Computed values

Compound & System & Theory & Remark & Result \\
\hline
gallium zinc oxide (amorphous, 1 Ga per 5 Zn) & Zn atom (bonded to 4 O; 2.51 Å from the defect) at an O vacancy holding two H (charge +2; as one H on metal and a hydroxyl; the missing O was bonded to 4 Zn; nearest metals Zn at 2.1 Å, Zn at 2.2 Å, Zn at 2.3 Å, Zn at 2.8 Å and Zn at 3.7 Å) & HSE06 on r²SCAN geometries & such values missed their lab check; a learned potential made the glass & ⁶⁷Zn NQCC (C_Q) -36.1 MHz \\
a-InGaZnO₄ cooled at a rate of 270 × 10¹² K/s & Zn atom (bonded to 3 O; to 4 O without the defect; 2.33 Å from the defect) at an O vacancy (charge +2; the missing O was bonded to 1 In, 1 Ga and 2 Zn; nearest metals Zn at 1.6 Å, In at 2.3 Å, Zn at 2.3 Å, Ga at 2.7 Å and In at 3.4 Å) & LAK on r²SCAN geometries & such values missed their lab check; a learned potential made the glass & ⁶⁷Zn NQCC (C_Q) 56.4 MHz \\
indium zinc oxide (amorphous, 1 In per 3 Zn) & Zn atom (bonded to 3 O and 1 H; to 4 O without the defect; 1.79 Å from the defect) at an O vacancy holding one H (charge +1; as H on metal; the missing O was bonded to 1 In and 3 Zn; nearest metals Zn at 1.9 Å, Zn at 2.0 Å, In at 2.3 Å, Zn at 2.4 Å and Zn at 3.1 Å) & HSE06 on r²SCAN geometries & such values missed their lab check; a learned potential made the glass & ⁶⁷Zn NQCC (C_Q) 23.0 MHz \\
amorphous In-Ga-Zn oxide (In:Ga:Zn = 1:1:2) & Zn atom (bonded to 4 O at 1.92 to 2.14 Å), defect-free, quenched sample 2 & DFT-r2SCAN & such values missed their lab check; a learned potential made the glass & ⁶⁷Zn NQCC (C_Q) 29.6 MHz; electric-field-gradient (EFG) asymmetry η 0.25 \\
indium zinc oxide (amorphous, 1 In per 5 Zn) & Zn atom (bonded to 3 O and 1 H; to 4 O without the defect; 1.98 Å from the defect) at an O vacancy holding two H (charge 0; as two H on metals; the missing O was bonded to 1 In and 3 Zn; nearest metals Zn at 2.0 Å, Zn at 2.1 Å, In at 2.4 Å, Zn at 2.6 Å and Zn at 2.6 Å) & LAK on r²SCAN geometries & such values missed their lab check; a learned potential made the glass & ⁶⁷Zn NQCC (C_Q) 40.7 MHz \\
amorphous mixed oxide of indium, gallium and zinc in the atomic proportions 4:2:3 & Zn atom (bonded to 4 O; 2.53 Å from the defect) at interstitial H (charge -1; as H on metal; nearest metals Ga at 1.8 Å, In at 1.8 Å, Zn at 2.5 Å, In at 2.8 Å and Ga at 2.8 Å) & HSE06 on r²SCAN geometries & such values missed their lab check; a learned potential made the glass; usually not the lowest form at this charge & ⁶⁷Zn NQCC (C_Q) -42.7 MHz \\
amorphous mixed oxide of indium, gallium and zinc in the atomic proportions 1:2:1 & Zn atom (bonded to 5 O; 2.74 Å from the defect) at interstitial H (charge +1; as a hydroxyl; nearest metals Ga at 2.5 Å, In at 2.7 Å, Zn at 2.7 Å, In at 2.9 Å and Ga at 2.9 Å) & LAK on r²SCAN geometries & such values missed their lab check; a learned potential made the glass & ⁶⁷Zn NQCC (C_Q) 20.3 MHz \\
amorphous mixed oxide of indium, gallium and zinc in the atomic proportions 1:1:4 & Zn atom (bonded to 4 O; 2.58 Å from the defect) at interstitial H (charge +1; as a hydroxyl; nearest metals Ga at 2.5 Å, Zn at 2.5 Å, Zn at 2.6 Å, Zn at 2.7 Å and In at 2.8 Å) & DFT-r2SCAN & such values missed their lab check; a learned potential made the glass & ⁶⁷Zn NQCC (C_Q) -23.6 MHz; electric-field-gradient (EFG) asymmetry η 0.81 \\
indium zinc oxide (amorphous, 1 In per 2 Zn) & Zn atom (bonded to 4 O; 3.13 Å from the defect) at interstitial H (charge -1; as H on metal; nearest metals Zn at 1.7 Å, Zn at 1.8 Å, In at 2.1 Å, Zn at 3.1 Å and Zn at 3.7 Å) & LAK on r²SCAN geometries & such values missed their lab check; a learned potential made the glass; usually not the lowest form at this charge & ⁶⁷Zn NQCC (C_Q) 30.2 MHz \\
gallium zinc oxide (amorphous, 1 Ga per 1 Zn) & Zn atom (bonded to 4 O at 1.88 to 2.07 Å), no defects, quench #2 & HSE06 on r²SCAN geometries & such values missed their lab check; a learned potential made the glass & ⁶⁷Zn NQCC (C_Q) -23.9 MHz \\
amorphous mixed oxide of indium, gallium and zinc in the atomic proportions 3:1:1 & Zn atom (bonded to 4 O at 1.94 to 2.11 Å), no defects, quench #4 & LAK on r²SCAN geometries & such values missed their lab check; a learned potential made the glass & ⁶⁷Zn NQCC (C_Q) 21.3 MHz \\
amorphous mixed oxide of indium, gallium and zinc in the atomic proportions 2:2:1 & Zn atom (bonded to 4 O at 1.92 to 2.06 Å), no defects, quench #2 & HSE06 on r²SCAN geometries & such values missed their lab check; a learned potential made the glass; the sign means little, as η is near 1 & ⁶⁷Zn NQCC (C_Q) -27.0 MHz \\
amorphous In-Ga-Zn oxide (In:Ga:Zn = 1:3:6) & Zn atom (bonded to 4 O; 3.06 Å from the defect) at an O vacancy (charge 0; the missing O was bonded to 1 Ga and 3 Zn; nearest metals Zn at 1.5 Å, Zn at 1.6 Å, Zn at 1.9 Å, Ga at 2.6 Å and Zn at 3.1 Å) & LAK on r²SCAN geometries & such values missed their lab check; a learned potential made the glass; includes a lasting rearrangement of the glass & ⁶⁷Zn NQCC (C_Q) 15.2 MHz \\
amorphous mixed oxide of indium, gallium and zinc in the atomic proportions 2:1:2 & Zn atom (bonded to 4 O; to 5 O without the defect; 3.78 Å from the defect) at interstitial H (charge -1; as a hydroxyl; nearest metals Zn at 2.5 Å, In at 2.7 Å, Ga at 2.7 Å, Ga at 2.9 Å and Ga at 3.0 Å) & HSE06 on r²SCAN geometries & such values missed their lab check; a learned potential made the glass; it may ionize in a larger cell; metals trap two of the electrons, and in HSE06 such forms are almost never as stable as charge +1; includes a lasting rearrangement of the glass & ⁶⁷Zn NQCC (C_Q) 30.8 MHz \\
amorphous In-Ga-Zn oxide (In:Ga:Zn = 3:1:2) & Zn atom (bonded to 4 O at 1.91 to 2.05 Å), defect-free, quenched sample 7 & HSE06 on r²SCAN geometries & such values missed their lab check; a learned potential made the glass & ⁶⁷Zn NQCC (C_Q) 33.0 MHz \\
amorphous mixed oxide of indium, gallium and zinc in the atomic proportions 2:1:1 & Zn atom (bonded to 4 O; 3.68 Å from the defect) at an O vacancy holding two H (charge +2; as one H on metal and a hydroxyl; the missing O was bonded to 4 In; nearest metals In at 2.0 Å, In at 2.3 Å, In at 2.4 Å, In at 2.7 Å and In at 3.6 Å) & HSE06 on r²SCAN geometries & such values missed their lab check; a learned potential made the glass & ⁶⁷Zn NQCC (C_Q) -15.5 MHz \\
amorphous mixed oxide of indium, gallium and zinc in the atomic proportions 5:1:6 & Zn atom (bonded to 4 O; 3.58 Å from the defect) at an O vacancy (charge +2; the missing O was bonded to 1 In, 1 Ga and 2 Zn; nearest metals Zn at 2.0 Å, Ga at 2.1 Å, In at 2.3 Å, Zn at 2.8 Å and Zn at 3.0 Å) & LAK on r²SCAN geometries & such values missed their lab check; a learned potential made the glass & ⁶⁷Zn NQCC (C_Q) -8.4 MHz \\
indium zinc oxide (amorphous, 2 In per 1 Zn) & Zn atom (bonded to 4 O; 3.43 Å from the defect) at an O vacancy holding one H (charge +1; as H on metal; the missing O was bonded to 2 In and 2 Zn; nearest metals In at 2.1 Å, Zn at 2.2 Å, Zn at 2.6 Å, In at 2.6 Å and Zn at 3.3 Å) & HSE06 on r²SCAN geometries & such values missed their lab check; a learned potential made the glass & ⁶⁷Zn NQCC (C_Q) -26.2 MHz \\
indium zinc oxide (amorphous, 1 In per 1 Zn) & Zn atom (bonded to 4 O; 2.64 Å from the defect) at interstitial H (charge -1; as H on metal; nearest metals Zn at 1.6 Å, In at 2.1 Å, In at 2.3 Å, Zn at 2.6 Å and Zn at 3.1 Å) & LAK on r²SCAN geometries & such values missed their lab check; a learned potential made the glass; usually not the lowest form at this charge; includes a lasting rearrangement of the glass & ⁶⁷Zn NQCC (C_Q) 18.3 MHz \\
amorphous In-Ga-Zn oxide (In:Ga:Zn = 2:3:1) & Zn atom (bonded to 5 O; to 4 O without the defect; 1.64 Å from the defect) at an O vacancy (charge +2; the missing O was bonded to 2 Ga and 1 Zn; nearest metals Zn at 1.6 Å, Ga at 2.4 Å, Ga at 2.7 Å, Zn at 3.5 Å and Ga at 3.5 Å) & DFT-r2SCAN & such values missed their lab check; a learned potential made the glass; the sign means little, as η is near 1 & ⁶⁷Zn NQCC (C_Q) -21.6 MHz; electric-field-gradient (EFG) asymmetry η 0.95 \\